Simulation summary

Task: estimate the DFT-HSE06 result for Si diffusion along Si⁰-Si⁺-O in SiO2/Si(110) interface model C (entry 47, d_Si-Si = 2.35 Å, ∠Si-O-Si = 141°) at strain ε = +3.2%.
Answer: formation energy relative to the atom in crystalline Si 4.17 eV, energy change in the hop -1.63 eV and migration barrier 0.701 eV